Computed values

Within GFN1-xTB (tight binding), zirconium titanium oxide (ZrTi<sub>3</sub>O<sub>8</sub>) [C222, #21] (+3% (010) biaxial strain, out-of-plane dimension fixed) is found to have an energy relative to the unstrained structure of 19.32 meV atom⁻¹ and a ⟨σ<sub>∥</sub>⟩ (tension positive) of 8.744 GPa.
Within rSCAN, wurtzite GaAs [P6<sub>3</sub>mc, #186] ([11-20]–[1-100] shear strain: +2.25%) is found to have an energy relative to the unstrained structure of 1.726 meV atom⁻¹ and a σ<sub>shear</sub> of 1.068 GPa.
Within Stillinger-Weber (force field), wurtzite CdSe [P63mc] (+3% uniaxial strain along [0001], other dimensions held) is found to have an energy relative to the unstrained structure of 7.640 meV atom⁻¹ and an applied uniaxial stress (σ > 0 for tension) of 2.905 GPa.
Ta<sub>2</sub>GaC MAX phase [P6<sub>3</sub>/mmc, #194] (+1% axial strain along [0001] at fixed cross-section) was studied in PET-MAD-S 1.6 (machine-learned potential), where its energy relative to the unstrained structure equals 1.257 meV atom⁻¹ and its applied uniaxial stress (σ > 0 for tension) equals 2.855 GPa.
Within revPBE+D3(BJ), HgTe [F-43m] (+0.8% uniaxial strain along [001]) is found to have an energy relative to the unstrained structure of 0.084 meV atom⁻¹ and an applied uniaxial stress (σ > 0 for tension) of 0.113 GPa.
Within PET-OMAD-S+D3(BJ) (machine-learned potential), Sb<sub>4</sub>Se<sub>3</sub>SI<sub>4</sub> [Pm, #6] (+2% axial strain along [100] at fixed cross-section) is found to have an energy relative to the unstrained structure of 1.515 meV atom⁻¹ and an applied uniaxial stress (σ > 0 for tension) of 0.846 GPa.
Within SevenNet-0 (machine-learned potential), BaSrAl<sub>8</sub> intermetallic [Cmmm, #65] (+0.8% uniaxial strain parallel to [100]) is found to have an energy relative to the unstrained structure of 0.123 meV atom⁻¹ and an applied uniaxial stress (σ > 0 for tension) of 0.207 GPa.
Y6ScInN8 [C2/m] (+5.4% shear strain between [001] and [010]) was studied in PBE, where its energy relative to the unstrained structure equals 14.23 meV atom⁻¹ and its σ<sub>shear</sub> equals 5.965 GPa.
Ca<sub>3</sub>AsSb [Pmm2, #25] (+1% equibiaxial strain in (001)) was studied in LAK, where its energy relative to the unstrained structure equals 1.638 meV atom⁻¹ and its ⟨σ<sub>∥</sub>⟩ (tension positive) equals 0.670 GPa.
hafnium zirconium oxide (HfZrO<sub>4</sub>) [I4<sub>1</sub>/a, #88] (+1.6% uniaxial strain parallel to [001]) was studied in PBE, where its energy relative to the unstrained structure equals 2.011 meV atom⁻¹ and its applied uniaxial stress (σ > 0 for tension) equals 3.701 GPa.
Ge3Si [P-3m1] (+1% biaxial strain in the (11-20) plane) was studied in Tersoff (force field), where its energy relative to the unstrained structure equals 2.430 meV atom⁻¹ and its ⟨σ<sub>∥</sub>⟩ (tension positive) equals 1.745 GPa.
Ti<sub>3</sub>W<sub>3</sub>Ru<sub>7</sub> intermetallic [R3m, #160] (-2.4% equibiaxial strain in (0001)) was studied in PET-OMat-S (machine-learned potential), where its energy relative to the unstrained structure equals 18.63 meV atom⁻¹ and its ⟨σ<sub>∥</sub>⟩ (tension positive) equals -8.825 GPa.
scandium aluminum nitride (ScAl<sub>2</sub>N<sub>3</sub>) [P3m1, #156] (+2% (0001) biaxial strain, out-of-plane dimension fixed) was studied in revTPSS, where its energy relative to the unstrained structure equals 11.16 meV atom⁻¹ and its ⟨σ<sub>∥</sub>⟩ (tension positive) equals 7.684 GPa.
Within CHGNet 0.3.0 (machine-learned potential), SiGe [P2<sub>1</sub>/m, #11] (+1.2% equibiaxial strain in (001)) is found to have an energy relative to the unstrained structure of 0.952 meV atom⁻¹ and a ⟨σ<sub>∥</sub>⟩ (tension positive) of 0.584 GPa.
Within SevenNet-l3i5 (machine-learned potential), SrGa2In2 [Imm2] (-0.8% biaxial strain in the (010) plane) is found to have an energy relative to the unstrained structure of 0.340 meV atom⁻¹ and a ⟨σ<sub>∥</sub>⟩ (tension positive) of -0.269 GPa.
zirconium titanium silicide (ZrTiSi<sub>2</sub>) [Pmc2<sub>1</sub>, #26] (+2.4% (001) biaxial strain, out-of-plane dimension fixed) was studied in SevenNet-l3i5 (machine-learned potential), where its energy relative to the unstrained structure equals 18.52 meV atom⁻¹ and its ⟨σ<sub>∥</sub>⟩ (tension positive) equals 7.039 GPa.
Within PBEsol, MnFe3 [R-3m] (+1% biaxial strain in the (11-20) plane, other dimensions held) (remark: doubtful) is found to have an energy relative to the unstrained structure of 3.673 meV atom⁻¹.
Within r2SCAN, strontium lead titanium oxide (SrPbTi<sub>2</sub>O<sub>6</sub>) [Pmm2, #25] ([001]–[100] shear strain: +1.5%) is found to have an energy relative to the unstrained structure of 0.637 meV atom⁻¹ and a σ<sub>shear</sub> of 1.107 GPa.
Within LDA, RbKH<sub>4</sub>N<sub>2</sub> [Pm, #6] (+0.75% uniaxial strain parallel to [100]) is found to have an energy relative to the unstrained structure of 0.027 meV atom⁻¹ and an applied uniaxial stress (σ > 0 for tension) of 0.221 GPa.
InSn intermetallic [P6<sub>3</sub>/mmc, #194] (+1% (11-20) biaxial strain, out-of-plane dimension fixed) was studied in PBEsol, where its energy relative to the unstrained structure equals 1.765 meV atom⁻¹ and its ⟨σ<sub>∥</sub>⟩ (tension positive) equals 0.969 GPa.
Al<sub>2</sub>PAs [R3m, #160] (+1% equibiaxial strain in (0001)) was studied in GFN1-xTB (tight binding), where its energy relative to the unstrained structure equals 1.893 meV atom⁻¹ and its ⟨σ<sub>∥</sub>⟩ (tension positive) equals 1.392 GPa.
Within PET-OMat-S (machine-learned potential), cobalt platinum silicide (Co<sub>3</sub>PtSi<sub>4</sub>) [R3, #146] ([11-20]–[0001] shear strain: +3.38%) is found to have an energy relative to the unstrained structure of 2.956 meV atom⁻¹ and a σ<sub>shear</sub> of 2.379 GPa.
magnesium zinc oxide (Mg<sub>2</sub>ZnO<sub>3</sub>) [I4/mmm, #139] (+0.75% equibiaxial strain in (001)) was studied in rigid-ion Morse (force field), where its energy relative to the unstrained structure equals 1.045 meV atom⁻¹ and its ⟨σ<sub>∥</sub>⟩ (tension positive) equals 2.340 GPa.
Within SevenNet-l3i5 (machine-learned potential), silver tin fluoride (AgSnF<sub>6</sub>) [P-1, #2] (+3% equibiaxial strain in (001)) (remark: doubtful: it relaxed to a cell whose proportions differ from the given one's by over 8%) is found to have an energy relative to the unstrained structure of 0.971 meV atom⁻¹ and a ⟨σ<sub>∥</sub>⟩ (tension positive) of 0.272 GPa.